Q: What does r2SCAN+rVV10 give for a surface O atom (bonded to 3 Hf; 3.9 Å below the adsorbate-free surface's top heavy atom) beside reacted SiMe2Cl2 (split into C2H6ClSi (on O) and Cl (on Hf)) on amorphous HfO2 with 6.7 OH per nm² (coverage 0.84 per nm²) (remark: one small patch, and a learned potential made the glass; other products may be lower)?
A: The shortest bond length O-Hf is 2.00 Å and the longest bond length O-Hf is 2.15 Å.

Q: What does optB88-vdW on rev-vdW-DF2 geometries give for an ordered monolayer of the aminosilane C15H36N2Si (O-H* + R-SiMe2(NMe2) → O-SiMe2R* + HNMe2, R = 11-aminoundecyl) on α-quartz SiO2(0001) with 9.7 geminal silanols per nm² (2.44 molecules per nm², 2 per cell) (remark: this kind of calculation missed its lab check; such changes were mostly too negative)?
A: The change in work function on coating (the step in the vacuum level, with no band bending) is -0.62 eV.